Computed values

AM05 run on (0 1 0) platinum digermanide surface (Pnnm, no. 58), 15.5-Å-thick slab (remark: doubtful: it includes the strain energy of another functional's geometry) finished: E_surf = 1.2 J m⁻²
GGA-PBEsol run on NiZnSb (F-43m, no. 216) finished: a-axis length = 5.847 angstrom, density = 8.168 g/cm3, mean nearest-neighbour (NN) spacing = 2.532 angstrom, shortest nearest-neighbor distance = 2.532 angstrom
r2SCAN+D3(BJ) run on ZnO (P42/mnm), (100) surface, 8.3 Å film finished: calculated energy gap = 1.5 eV [measured: bulk ZnO (wurtzite, P63mc): band gap 3.37 eV]
PBEsol+D3 run on zinc-blende GaSb (F-43m), (110) surface, 17.3 Å film finished: electron affinity = 4.1 eV [measured: electron affinity 4.06 eV (single crystal, (110) face, photoelectric threshold minus gap)]
r²SCAN run on Sr3HfTaNbO9 (Amm2) finished: mean density of states in a window of roughly ±0.4 eV centred on E_F = 0.188 states/eV per atom
r2SCAN+SOC run on Hf2Ta3C5 (Immm, no. 71) finished: mean density of states in a window of roughly ±0.4 eV centred on E_F = 0.255 states/eV per atom
GGA-PBEsol run on In5P4Sb (I-4), neutral Sb interstitial, 30-atom cell finished: maximum host-atom displacement = 1.535 angstrom
rev-vdW-DF2 run on ZrMoTeO8 (P3m1, no. 156), 2D sheet, 2-layer slab (remark: doubtful) finished: electron affinity = 6.1 eV